Calculated properties

GGA-PBEsol predicts that the (11-20) facet of trigonal GaMnMoC [P-3m1] (thickness t = 7.4 Å) has a net magnetic moment of 0.52 μB/atom. HSE06 predicts that a (110) thin film of AgRhTi<sub>4</sub> (around 8 angstroms thick, outermost rhodium swapped out for iridium) has a net magnetic moment of 0.36 μB/atom. HSE06 predicts that the (100) facet of orthorhombic SnRuLi<sub>2</sub>O<sub>6</sub> [Pnn2] (thickness t = 9.8 Å) has a net magnetic moment of 0.20 μB/atom. HSE06 predicts that tetragonal NiCo<sub>2</sub> [I4<sub>1</sub>/amd] has a net magnetic moment of 1.47 μB/atom. HSE06 predicts that the (110) facet of cubic CrInCs<sub>2</sub>I<sub>6</sub> [Fm-3m] (thickness t = 8.3 Å) (remark: not the ground state) has a net magnetic moment of 0.30 μB/atom. HSE06 gives the (100) facet of monoclinic Ni<sub>7</sub>Fe<sub>5</sub> [C2/m] (thickness t = 10.5 Å) (remark: doubtful: the cells may be in different spin or electronic states, so their differences needn't come from the stated change) a net magnetic moment of 1.77 μB/atom. r²SCAN predicts that the (001) facet of monoclinic VHfO<sub>4</sub> [P2<sub>1</sub>/c] (thickness t = 14.6 Å) has a net magnetic moment of 0.17 μB/atom. HSE06 gives tetragonal Pd<sub>2</sub>Pt<sub>2</sub>Co [I4/mmm] a net magnetic moment of 0.69 μB/atom. GGA-PBEsol predicts that monoclinic Fe<sub>2</sub>S<sub>3</sub>N [Pm] has a net magnetic moment of 0.13 μB/atom. vdW-DF2 gives orthorhombic InCoIrHf [Imm2] a net magnetic moment of 0.25 μB/atom. LDA+SOC gives a (0001) thin film of CoIr<sub>4</sub> (parent-cubic {111} orientation, thickness of about 11 Å, with replacement of the outermost iridium by rhodium) a net magnetic moment of 0.32 μB/atom. r²SCAN+D3(BJ)-ATM predicts that the (100) surface of Rb4IrO4 [I4/m] (4.1 Å film) (remark: not the ground state) has a net magnetic moment of 0.33 μB/atom. r²SCAN predicts that the (100) facet of tetragonal NiPd<sub>2</sub>RuGe<sub>2</sub> [P4<sub>2</sub>/nmc] (thickness t = 3.7 Å) has a net magnetic moment of 0.22 μB/atom. r²SCAN gives the (110) surface of MnFe3PtPd [Pmm2] (8.5 Å film) a net magnetic moment of 2.32 μB/atom. GGA-PBEsol gives the (10-10) surface of V4Au2CN [P-3m1] (5.0 Å film) a net magnetic moment of 0.30 μB/atom. GGA-PBEsol predicts that the (001) surface of Pt5Ni7 [C2/m] (11.0 Å film) has a net magnetic moment of 0.55 μB/atom. r²SCAN predicts that L12 TiCo3 [Pm-3m] (remark: doubtful) has a net magnetic moment of 0.70 μB/atom. OFR2 predicts that tetragonal Fe<sub>2</sub>La<sub>3</sub>B<sub>2</sub>N<sub>3</sub> [I4/mmm] has a net magnetic moment of 0.28 μB/atom. GGA-PBEsol predicts that the (110) facet of monoclinic Cr<sub>3</sub>Ca<sub>2</sub>O<sub>8</sub> [C2/m] (thickness t = 15.3 Å) has a net magnetic moment of 0.46 μB/atom. GGA-PBEsol predicts that the (110) facet of orthorhombic Co<sub>2</sub>IrW [Cmcm] (thickness t = 9.1 Å) has a net magnetic moment of 0.31 μB/atom. r²SCAN gives the (110) facet of tetragonal CuCo<sub>3</sub> [P4/mmm] (thickness t = 5.2 Å) a net magnetic moment of 1.43 μB/atom. GGA-PBEsol predicts that monoclinic Ru<sub>2</sub>MnNb [C2/m] has a net magnetic moment of 0.94 μB/atom. HSE06 gives an ultrathin sheet of trigonal chromium selenide bromide [P3m1] (2-layer slab) a net magnetic moment of 1.00 μB/atom. rVV10+U gives NaLiMgCoF6 [R3] a net magnetic moment of 0.30 μB/atom. HISS predicts that the (110) surface of TaRuCoGa [F-43m] (4.3 Å film) has a net magnetic moment of 0.16 μB/atom. BEEF-vdW predicts that the (010) facet of orthorhombic Zn<sub>6</sub>MnMg [Amm2] (thickness t = 8.3 Å) has a net magnetic moment of 0.31 μB/atom. r²SCAN predicts that the (010) facet of orthorhombic diiron carbide [Pbcm] (thickness t = 4.9 Å) has a net magnetic moment of 1.43 μB/atom. r²SCAN gives a (100) thin film of Al<sub>8</sub>Ru (parent-cubic {110} orientation, thickness of about 13 Å, with replacement of the outermost aluminum by titanium) a net magnetic moment of 0.27 μB/atom. LDA predicts that FeIn2S4 [I-42m] has a net magnetic moment of 0.57 μB/atom. LDA predicts that a (0001) film of Li2NiO2 (about 10 Å thick) has a net magnetic moment of 0.40 μB/atom. r²SCAN predicts that hexagonal CoFe<sub>2</sub>Mn [P-6m2] has a net magnetic moment of 2.79 μB/atom. GGA-PBEsol gives the (010) facet of monoclinic VTiO<sub>4</sub> [P2<sub>1</sub>/m] (thickness t = 11.0 Å) a net magnetic moment of 0.17 μB/atom.